Calculated properties

PET-OMat-S (machine-learned potential) run on BaAgBr3 (C2/m) finished: Hill shear modulus = 7.61 GPa, Young's modulus (Voigt–Reuss–Hill average) = 20.25 GPa, highest zone-center phonon frequency of the computed cell = 147.6 cm⁻¹, VRH Poisson's ratio = 0.330, isotropic aggregate VP = 2.571 km/s, transverse elastic wave velocity in the polycrystal = 1.295 km/s
PET-OMAD-S (machine-learned potential) run on In6GaAlAs8 (R3m) finished: Hill shear modulus = 26.08 GPa, Young's modulus (Voigt–Reuss–Hill average) = 67.51 GPa, second-order elastic constant C11 = 94.90 GPa, second-order elastic constant C12 = 36.81 GPa, second-order elastic constant C13 = 31.31 GPa, second-order elastic constant C33 = 103.8 GPa
PET-MAD-S 1.6 (machine-learned potential) run on ZrZn5 (Cmmm) finished: Hill shear modulus = 43.86 GPa, Young's modulus (Voigt–Reuss–Hill average) = 113.0 GPa, VRH Poisson's ratio = 0.289, isotropic aggregate VP = 4.470 km/s, transverse elastic wave velocity in the polycrystal = 2.436 km/s, Debye temperature derived from elastic moduli = 323.4 K
PET-MAD-S 1.6 (machine-learned potential) run on LiCdAs (P63mc) finished: Hill shear modulus = 27.26 GPa, Young's modulus (Voigt–Reuss–Hill average) = 68.49 GPa, second-order elastic constant C11 = 98.27 GPa, second-order elastic constant C12 = 36.62 GPa, second-order elastic constant C13 = 20.12 GPa, second-order elastic constant C33 = 77.94 GPa